{"formula": "AlBeAsTe", "sg": "P3m1", "xc": "AFQMC on cohesion (with the RPA's size correction)", "cohesive energy by AFQMC [eV per atom]": 3.66, "share of the cohesive energy that comes from correlation [%]": 38}
{"formula": "Zr2CaSrN2S2F2", "sg": "Pmm2", "xc": "AFQMC on cohesion (with the RPA's size correction)", "cohesive energy by AFQMC [eV per atom]": 6.04, "share of the cohesive energy that comes from correlation [%]": 32}
{"formula": "CsBH4", "sg": "F-43m", "xc": "AFQMC on cohesion (with the RPA's size correction)", "cohesive energy by AFQMC [eV per atom]": 3.16, "share of the cohesive energy that comes from correlation [%]": 22}
{"formula": "Be2CaP2", "sg": "P-3m1", "xc": "AFQMC on cohesion (with the RPA's size correction)", "cohesive energy by AFQMC [eV per atom]": 4.05, "share of the cohesive energy that comes from correlation [%]": 36}
{"formula": "NbSi4N7", "sg": "F-43m", "xc": "AFQMC on cohesion (with the RPA's size correction)", "cohesive energy by AFQMC [eV per atom]": 6.00, "share of the cohesive energy that comes from correlation [%]": 42}
{"formula": "AlSi3C3N", "sg": "P3m1", "xc": "AFQMC on cohesion (with the RPA's size correction)", "cohesive energy by AFQMC [eV per atom]": 6.28, "share of the cohesive energy that comes from correlation [%]": 31}
{"formula": "2H-WS2", "xc": "AFQMC on cohesion (with the RPA's size correction)", "cohesive energy by AFQMC [eV per atom]": 5.90, "share of the cohesive energy that comes from correlation [%]": 62, "observed": "cohesive energy = 5.71 eV per atom (heats of formation)"}
{"formula": "BeHgTe2", "sg": "I-42d", "xc": "AFQMC on cohesion (with the RPA's size correction)", "cohesive energy by AFQMC [eV per atom]": 2.54, "share of the cohesive energy that comes from correlation [%]": 47}
{"formula": "WMgN2", "sg": "R3m", "xc": "AFQMC on cohesion (with the RPA's size correction)", "cohesive energy by AFQMC [eV per atom]": 6.12, "share of the cohesive energy that comes from correlation [%]": 57}
{"formula": "BaPoO3", "sg": "R3c", "xc": "AFQMC on cohesion (with the RPA's size correction)", "cohesive energy by AFQMC [eV per atom]": 4.49, "share of the cohesive energy that comes from correlation [%]": 54}
{"formula": "half-Heusler LiMgP", "sg": "F-43m", "xc": "AFQMC on cohesion (with the RPA's size correction)", "cohesive energy by AFQMC [eV per atom]": 3.15, "share of the cohesive energy that comes from correlation [%]": 38}
{"formula": "AuCd2TlS4", "sg": "I4/m", "xc": "AFQMC on cohesion (with the RPA's size correction)", "cohesive energy by AFQMC [eV per atom]": 2.92, "share of the cohesive energy that comes from correlation [%]": 55}
{"formula": "NaBaHgSb", "sg": "P4/nmm", "xc": "AFQMC on cohesion (with the RPA's size correction)", "cohesive energy by AFQMC [eV per atom]": 2.30, "share of the cohesive energy that comes from correlation [%]": 56}
{"formula": "MoBeN2", "sg": "R3m", "xc": "AFQMC on cohesion (with the RPA's size correction)", "cohesive energy by AFQMC [eV per atom]": 5.85, "share of the cohesive energy that comes from correlation [%]": 61}
{"formula": "Be4MgCaP4", "sg": "P2/m", "xc": "AFQMC on cohesion (with the RPA's size correction)", "cohesive energy by AFQMC [eV per atom]": 3.88, "share of the cohesive energy that comes from correlation [%]": 37}
{"formula": "keutschite (Cu2AgAsS4)", "xc": "AFQMC on cohesion (with the RPA's size correction)", "cohesive energy by AFQMC [eV per atom]": 3.42, "share of the cohesive energy that comes from correlation [%]": 58}
{"formula": "ordered Sr0.8Ca0.2O", "sg": "I4/m", "xc": "AFQMC on cohesion (with the RPA's size correction)", "cohesive energy by AFQMC [eV per atom]": 5.26, "share of the cohesive energy that comes from correlation [%]": 36}
{"formula": "In2TeS4", "sg": "I4/m", "xc": "AFQMC on cohesion (with the RPA's size correction)", "cohesive energy by AFQMC [eV per atom]": 3.30, "share of the cohesive energy that comes from correlation [%]": 53}
{"formula": "Zn2P2S6", "sg": "C2/m", "xc": "AFQMC on cohesion (with the RPA's size correction)", "cohesive energy by AFQMC [eV per atom]": 3.33, "share of the cohesive energy that comes from correlation [%]": 51}
{"formula": "kesterite-type ZnCu2GeS4", "xc": "AFQMC on cohesion (with the RPA's size correction)", "cohesive energy by AFQMC [eV per atom]": 3.69, "share of the cohesive energy that comes from correlation [%]": 47}
{"formula": "monoclinic GaAlO3", "sg": "C2/m", "xc": "AFQMC on cohesion (with the RPA's size correction)", "cohesive energy by AFQMC [eV per atom]": 5.69, "share of the cohesive energy that comes from correlation [%]": 33}
{"formula": "Mg2SiO4", "sg": "Cmc21", "xc": "AFQMC on cohesion (with the RPA's size correction)", "cohesive energy by AFQMC [eV per atom]": 5.62, "share of the cohesive energy that comes from correlation [%]": 32}
{"formula": "K2ZnSi", "sg": "Cmcm", "xc": "AFQMC on cohesion (with the RPA's size correction)", "cohesive energy by AFQMC [eV per atom]": 1.99, "share of the cohesive energy that comes from correlation [%]": 54}
{"formula": "BaRb2Te2O8", "sg": "R-3m", "xc": "AFQMC on cohesion (with the RPA's size correction)", "cohesive energy by AFQMC [eV per atom]": 4.04, "share of the cohesive energy that comes from correlation [%]": 53}
{"formula": "chalcopyrite-type LiPN2", "xc": "AFQMC on cohesion (with the RPA's size correction)", "cohesive energy by AFQMC [eV per atom]": 4.64, "share of the cohesive energy that comes from correlation [%]": 45}
{"formula": "Y4N2SeS2", "sg": "C2/m", "xc": "AFQMC on cohesion (with the RPA's size correction)", "cohesive energy by AFQMC [eV per atom]": 6.14, "share of the cohesive energy that comes from correlation [%]": 31}
{"formula": "Li2B3O4N", "sg": "Pm", "xc": "AFQMC on cohesion (with the RPA's size correction)", "cohesive energy by AFQMC [eV per atom]": 6.01, "share of the cohesive energy that comes from correlation [%]": 29}
{"formula": "MgScZrN3", "sg": "Cmcm", "xc": "AFQMC on cohesion (with the RPA's size correction)", "cohesive energy by AFQMC [eV per atom]": 6.09, "share of the cohesive energy that comes from correlation [%]": 39}
{"formula": "HgFr2O2", "sg": "I4/mmm", "xc": "AFQMC on cohesion (with the RPA's size correction)", "cohesive energy by AFQMC [eV per atom]": 2.60, "share of the cohesive energy that comes from correlation [%]": 67}
{"formula": "α-Al2O3", "sg": "R-3c", "xc": "AFQMC on cohesion (with the RPA's size correction)", "cohesive energy by AFQMC [eV per atom]": 6.47, "share of the cohesive energy that comes from correlation [%]": 30, "observed": "cohesive energy = 6.342 eV per atom (hexagonal, 0 K)"}
{"formula": "ordered Cd0.5Zn0.5Te", "sg": "P-4m2", "xc": "AFQMC on cohesion (with the RPA's size correction)", "cohesive energy by AFQMC [eV per atom]": 2.35, "share of the cohesive energy that comes from correlation [%]": 44}
{"formula": "RaBiO3", "sg": "R-3", "xc": "AFQMC on cohesion (with the RPA's size correction)", "cohesive energy by AFQMC [eV per atom]": 4.44, "share of the cohesive energy that comes from correlation [%]": 57}